Calculated properties

Compound  Symmetry  System  Functional  Remark  Result
gas-phase reaction W(NtBu)2(OMe)2 → W(NtBu)2(OMe) + OMe  -  -  PBE0-D3(BJ)  not checked against measurements  bond dissociation enthalpy at 298 K 404.7 kJ/mol; entropy of reaction at 298 K and 1 bar 188 J/(mol K)
amorphous SiO2 with 4.1 OH per nm²  -  C atom (in C4H12NSi; bonded to 3 H and N; one of 2 alike) of the adsorbed product of the step O-H* + SiMe2(NMe2)2 → O-SiMe2(NMe2)* + HNMe2, coverage 0.69 per nm²  r²SCAN ΔSCF on r²SCAN+rVV10 geometries  not checked against measurements; one small patch, and a learned potential made the glass; the surface is metastable, as it has a lower form; the product may have lower forms  C 1s XPS chemical shift vs. C bonded to 3 H and one N in gas-phase BDMADMS 0.25 eV; initial-state contribution to ΔEB(C 1s), referenced to the C site with one N and 3 H neighbors in Si(CH3)2[N(CH3)2]2(g) 0.99 eV; ΔE_final(C 1s) (screening part of the BE shift, vs C bonded to 3 H and N in gas-phase SiMe2(NMe2)2) -0.74 eV
an adlayer of atomic Cl on Al/Rh-terminated RhAl(110)  -  1.01 nm² cell  rev-vdW-DF2  -  work function for an areal density of 8.9 adsorbates per nm² 6.01 eV; mean net charge per adsorbate from Bader analysis, coverage 8.9 per nm² -0.66 e; work function for an areal density of 11.9 adsorbates per nm² 5.87 eV; mean net charge per adsorbate from Bader analysis, coverage 11.9 per nm² -0.57 e
polar orthorhombic (Pca21) Hf0.5Zr0.5O2 with Ce on 3.12% of the cation sites  -  stress-free, one Zr16Hf15CeO64 SQS, homogeneous ferroelectric reversal along the tetragonal-mediated path  HSE06 on r²SCAN+rVV10 geometries  -  calculated electronic band gap (at the transition state) 4.23 eV
low-density a-InGaZnO4 (ρ = 5.24 g/cm³)  -  Ga atom (neighbours O at 1.87, 1.96, 2.13 and 2.21 Å; nearest metal Zn at 3.02 Å; 1.76 Å from the defect) with the most spin in its sphere at an O vacancy (charge +1; the missing O was bonded to 2 Ga and 1 Zn; nearest metals Ga at 1.8 Å, Zn at 2.1 Å, Ga at 2.5 Å, In at 3.4 Å and In at 3.7 Å)  HSE06 on r²SCAN geometries  not checked against measurements; a learned potential made the glass; this method's Ga and In couplings were 30 to 70% too small in two measured radicals; the isotropic part lacks core polarization; this form is never the stable one in HSE06  isotropic ⁶⁹Ga hyperfine interaction A_iso 3506 MHz; smallest-magnitude principal value of the ⁶⁹Ga hyperfine tensor 3437 MHz; intermediate-magnitude principal value of the ⁶⁹Ga hyperfine tensor 3441 MHz; principal value of A(⁶⁹Ga) with the largest magnitude 3641 MHz
TaSi2  P6_222  Mn in solid solution, chemical potentials bounded by the elemental phases or spontaneous vacancy formation, competing compounds not considered  DFT (r2SCAN)  not checked against measurements  activation energy for interstitial diffusion at equilibrium under Ta-rich conditions, referenced to the most stable site 4.40 eV; activation energy for interstitial diffusion at equilibrium under Si-rich conditions, referenced to the most stable site 4.38 eV
NH/TiN(111) (1 ML, bulk-continuation N sites)  -  surface N atom (bonded to 3 Ti, and to Ti of the adsorbate; level with the adsorbate-free surface's top heavy atom) beside the adsorbed product of the step N-H* + TiCl4 → N-TiCl3* + HCl, areal coverage of 1.08 per square nanometer  r²SCAN ΔSCF on r²SCAN+rVV10 geometries  its lab check passed, but had no case like this; an idealized termination; the product may have lower forms  EB(N 1s) (EF = 0, calibrated to one experimental line) 396.07 eV; EB(N 1s) − EB(substrate N 1s) -1.15 eV; initial-state N 1s chemical shift referenced to the substrate signal -1.09 eV; final-state (screening) contribution to the N 1s binding energy shift from the substrate line -0.06 eV
Mo adatom on a free-standing 1T-TiS2 monolayer containing a single top-layer S vacancy  -  -  HSE06+rVV10 on r²SCAN+rVV10 geometries  not checked against measurements; assumes that the spin changes freely  permeation barrier across the sheet, referenced to the lowest-energy site 1.65 eV
NH* adlayer on C49-TiSi2(021) (Si termination, a < c < b)  -  A = 1.36 nm²  rev-vdW-DF2  not checked against measurements; the surface itself rearranges; lies above a mixture of thinner and denser layers in rev-vdW-DF2  average formation energy per adsorbate at a coverage of 9.6 nm⁻², relative to gas-phase NH3 and H2 -0.55 eV; average formation energy per adsorbate at a coverage of 11.1 nm⁻², relative to gas-phase NH3 and H2 -0.49 eV
c-Si  -  S–vacancy pair, total spin moment of 1 μB in the +1 charge state and 0 μB in the 0 charge state  hybrid DFT (HSE06)  the spin is unsure; other motions may carry the capture; such barriers missed their lab check, and real ones can be far lower  Marcus electron-capture barrier, q = +1 0.07 eV
an adlayer of atomic F on Ru(0001)  -  1.02 nm² cell  r²SCAN+rVV10//rev-vdW-DF2  -  average formation energy per adsorbate at a coverage of 1.0 nm⁻², relative to gas-phase F2 -3.36 eV; average formation energy per adsorbate at a coverage of 3.9 nm⁻², relative to gas-phase F2 -3.35 eV; average formation energy per adsorbate at a coverage of 5.9 nm⁻², relative to gas-phase F2 -3.35 eV; average formation energy per adsorbate at a coverage of 7.9 nm⁻², relative to gas-phase F2 -3.30 eV; average formation energy per adsorbate at a coverage of 9.8 nm⁻², relative to gas-phase F2 -3.23 eV; average formation energy per adsorbate at a coverage of 11.8 nm⁻², relative to gas-phase F2 -3.16 eV
the gas-phase dissociative electron attachment e⁻ + phenol → OPh + H⁻  -  -  r²SCAN-D4//ωB97X-D3(BJ)  not checked against measurements  thermodynamic threshold energy at 0 K 2.82 eV
dissociative electron ionisation of an isolated SeF6 molecule giving neutral SeF5, F⁺ and 2 outgoing electrons  -  -  CCSD(T)//ωB97X-D3(BJ)  not checked against measurements  thermodynamic threshold energy at 0 K 21.29 eV
gaseous SiMe3(NH2)  -  name: aminotrimethylsilane  ωB97X-D3(BJ)  -  zero point energy (ZPE) 3.731 eV
CH3 adsorbed on Si0.5Ge0.5(100)-(2×1), with one H on each dimer atom  -  coverage 0.82 per nm², reacted: CH4 (with H from the surface, unbound)  HSE06-D3//r²SCAN+rVV10  not checked against measurements; one random arrangement of the alloy; other products may be lower  adsorption energy with surface reaction, referenced to the gas-phase molecule (exothermic negative) -1.77 eV
Al(CH3CH(CH2)CH3)2 adsorbed on Al-terminated RuAl(100)  -  -  r²SCAN+rVV10//rev-vdW-DF2  the same calculation in rev-vdW-DF2 missed its lab check  reaction energy of formation from solid aluminum, gaseous CH4 and gaseous H2 4.99 eV
neutral Li atom interacting with a neutral Sr atom in vacuum  -  state: lowest found, energy reference: free atoms  scalar-relativistic CCSD(T)  not checked against measurements; less sure, as one determinant describes the pair poorly  potential energy of interaction with the atoms 1.3 Å apart 13.20 eV; potential energy of interaction with the atoms 1.4 Å apart 9.699 eV; potential energy of interaction with the atoms 1.5 Å apart 7.317 eV; potential energy of interaction with the atoms 1.6 Å apart 5.675 eV
silylation channel of the gas-phase RhCl(PF3)2 + SiH2Cl2 reaction leading to Rh(SiHCl2)(PF3)2 + HCl  -  -  ωB97M-V//ωB97X-D3(BJ)  not checked against measurements  heat of reaction ΔH at 298 K 21.2 kJ/mol; ΔGr at 1 bar and 100 °C 32.5 kJ/mol; ΔGr at 1 bar and 200 °C 35.8 kJ/mol; ΔGr at 1 bar and 300 °C 39.0 kJ/mol; ΔGr at 1 bar and 400 °C 42.2 kJ/mol
indium zinc oxide (amorphous, 1 In per 1 Zn)  -  Zn atom (bonded to 4 O; to 5 O without the defect; 2.53 Å from the defect) at an O vacancy (charge +2; the missing O was bonded to 3 In and 2 Zn; nearest metals In at 2.0 Å, In at 2.4 Å, Zn at 2.5 Å, Zn at 2.7 Å and In at 2.7 Å)  DFT (r2SCAN)  not checked against measurements; a learned potential made the glass; without the cell's charged background, about 0.2 eV higher per unit of positive charge; with the core hole its sign may differ  ΔEB(Zn 1s, initial state) with respect to the pristine-film Zn average -0.33 eV; Zn 1s BE shift (initial state only, same atom, defective minus pristine) -0.17 eV
the gas-phase dissociative electron attachment e⁻ + CH2=C=O → CH2C⁻ + O  -  parent molecule: ketene  CCSD(T)//ωB97X-D3(BJ)  not checked against measurements  thermodynamic threshold energy at 0 K 6.72 eV
gaseous MoCl2I⁺  -  triplet, cation of: dichloroiodomolybdenum  ωB97M-V//ωB97X-D3(BJ)  the singlet is spin-contaminated, so the true gap is probably about twice this  singlet–triplet electronic energy gap (ES − ET) 0.25 eV
a-HfAl2O5  -  one He atom, diffusion bottleneck of a single cell, in an Al2Hf2O4 ring, centered 1.59 Å from the closest atom of the guest-free glass, closest contact d(He–O) = 1.99 Å  transition-state theory on r²SCAN+rVV10  not checked against measurements; a learned potential made the glass; uncertain by an order of magnitude or more; a real film may be far more permeable  log10(P in mol/m/s/Pa) for the given cell, dilute-gas regime, 25 °C -42.4; log10(P in mol/m/s/Pa) for the given cell, dilute-gas regime, 200 °C -31.6; log10(P in mol/m/s/Pa) for the given cell, dilute-gas regime, 400 °C -26.2
the aqueous equilibrium [Bi(H2O)8]³⁺ + NO3⁻ ⇌ [Bi(NO3)(H2O)7]²⁺ + H2O  -  ligand, in any protonation state: nitrate  ωB97M-V/SMD//B3LYP-D4 with no outer waters  this method missed its lab check; the method's mean absolute error on like measurements is 8.1 log units  log K for binding at 25 °C 2.3; ΔrG⦵(25 °C) -13.3 kJ/mol
neutral Ne atom interacting with a neutral Lu atom in vacuum  -  collision treated classically, repulsive wall only, lowest state found, as a function of relative translational energy  scalar-relativistic LDA  not checked against measurements  momentum-transfer cross section at 100 eV 3.21 Å²; momentum-transfer cross section at 300 eV 1.90 Å²; momentum-transfer cross section at 1000 eV 1.00 Å²; momentum-transfer cross section at 3000 eV 0.499 Å²
pristine MgO(100)  -  one impact of a neutral 35 eV Ar atom, incident along the normal, on a line that passes 1.09 Å from O at the top and 1.11 Å from Mg at the top, slab at 0 K, at the moment of the greatest force on the projectile  DFT (r2SCAN)  not checked against measurements; one trajectory, not a mean  potential energy referenced to the undisturbed surface and a distant projectile 14.52 eV
aqueous cleavage of the Si-F bond of Si(OSiH3)3-F (a cluster model of fluorinated SiO2) by water (helped by NH4⁺)  -  associative attack at 1 molar etchant, with 3 more water molecules included explicitly  LC-ωPBE-D3(BJ)/SMD//B3LYP-D4  this method missed its lab check  complexation free energy at 25 °C (reactant complex minus separated reactants) 35.6 kJ/mol; ΔG_TS1 relative to the sum of the isolated reactants (Si–O bond making, T = 25 °C) 57.6 kJ/mol; G_rel of the 1st intermediate (adduct, T = 25 °C, referenced to separated reactants) 44.6 kJ/mol; second-intermediate free energy referenced to the free reactants (adduct, 25 °C) 64.4 kJ/mol; TS3 free energy vs. free reactants (Si-F bond rupture, 25 °C) 80.0 kJ/mol; G(product complex) − G(separated reactants) at 25 °C 39.3 kJ/mol
non-crystalline Al2O3 layer over a non-crystalline InGaZnO4 underlayer  -  In atom (bonded to 4 O at 2.08 to 2.29 Å and 1 In at 3.00 Å; 2.0 Å from the defect's centre; 6.0 Å into the amorphous InGaZnO4 from the interface) at an O vacancy (charge 0; 6.4 Å into the amorphous InGaZnO4 from the interface) in a stack  r²SCAN ΔSCF on HSE06 geometries  atoms' shifts narrowly missed their lab check; one small model of the interface  In 3d chemical shift from the average binding energy in the bulk-like region of the amorphous InGaZnO4 in the absence of the defect -0.35 eV
HfPdGa  P-62c  r2SCAN lattice parameters and atomic positions  r²SCAN + Boltzmann transport with a constant mean free path  this method missed its lab check; so anisotropic that a polycrystal's value can lie far from the mean  apparent carrier density 1/(e·abs(⟨RH⟩)) at 295 K 0.649 ×10²² cm⁻³
hydrogenated amorphous silicon carbonitride (SiCN:H) with 39% H (modelled as Si36N22C28H54)  -  reaction Si-CH3 + CH3OH → Si-OCH3 + CH4 of one molecule with one Si-CH3 bond, at one 1.87 Å bond picked for a low transition state, with the attacked Si bonded to 2 N and 2 C, and the leaving C to 3 H and 1 Si at angles of 109°, 110° and 114° to the bond  r²SCAN+rVV10  barely checked against measurements; the glass is a bond-switching model; probably about 0.2 eV too low, to judge by coupled cluster on molecules  energy of the activated complex relative to the free gas and the bare glass 1.23 eV; activation energy relative to the molecule's lowest-energy state next to the bond 1.63 eV
gas-phase CH2BrI fragmenting into CH2Br and atomic iodine  -  -  CCSD(T)//ωB97X-D3(BJ)  not checked against measurements  bond cleavage energy at 0 K 2.10 eV
the reaction cyclo[CH(SiCl3)CHCHCHCH]* → (Cp)* + SiCl3* on Si-terminated IrSi(011) (axes b < a < c)  -  -  optB88-vdW//rev-vdW-DF2  the same calculation in rev-vdW-DF2 missed its lab check  transition-state energy relative to the adsorbed reactant 1.51 eV; transition-state energy relative to the gas-phase reactant -0.22 eV
SnO2 (P42/mnm) heavily doped with S to 1.1×10²¹ cm⁻³ (2.08% substitution of O)  -  periodic array of neutral dopants, at the undoped r2SCAN lattice, site symmetry m, no spin-orbit coupling  HSE06 on r²SCAN geometries  this method missed its lab check; another form is close in energy, and other methods may prefer it; other states lie between the host-like edges  calculated ΔEg on doping (host-like band edges) 0.196 eV